Computed values

Formula; Case; Method; Remark; Thickness between its outer atomic planes [Å]; Electrostatic potential step (vacuum above minus below) [V]
single-layer AgGaP2S6 with the CuInP2S6 structure; relaxed from a polar start; r2SCAN+rVV10; "not checked against measurements; it has no polar well"; 3.27; 0.000